{"compound": "thermal ALD of Ni2Al3 on Al-terminated Ni2Al3(10-11) from Ni(PF3)4, then Al(CH3CH(CH2)CH3)3", "system": "doses: 10 Pa for 2 s then 100 Pa for 10 s, with 5 s purges", "method": "a mean-field microkinetic model on r2SCAN+rVV10//rev-vdW-DF2 (worse than guessing on published processes)", "remark": "this model missed its lab check; the cycles deposit an excess of the co-reactant's metal, with solid Al4C3 favoured; the co-reactant alone keeps depositing its own metal; not yet steady", "net Al growth per cycle (300 °C) [atoms/nm²]": 130000, "net Ni growth per cycle (300 °C) [atoms/nm²]": 0.00}
{"compound": "thermal ALD of RuAl on Al-terminated RuAl(100) from Ru(acac)2(CO)2, then AlCl3, then H2", "system": "doses: 10 Pa for 2 s then 100 Pa for 10 s then 100 Pa for 10 s, with 5 s purges, acac: acetylacetonate", "method": "a mean-field microkinetic model on rev-vdW-DF2 (worse than guessing on published processes)", "remark": "this model missed its lab check; the precursor already loosens a ligand as it lands; the model has no sink for the precursor's carbon, so any that stays limits growth; saturation is unsure, as dense layers rebuild the surface; no growth of RuAl, with solid Al2O3 favoured; that may be false, as this functional puts deposition too far uphill; not yet steady", "net Al growth per cycle (400 °C) [atoms/nm²]": 0.056, "net Ru growth per cycle (400 °C) [atoms/nm²]": 0.059}